{"compound": "SnTi2PbO6", "space_group": "No. 123", "system": "at 1.5 GPa", "method": "PBEsol", "harmonic mean of the directional hole effective masses [mₑ]": 0.382}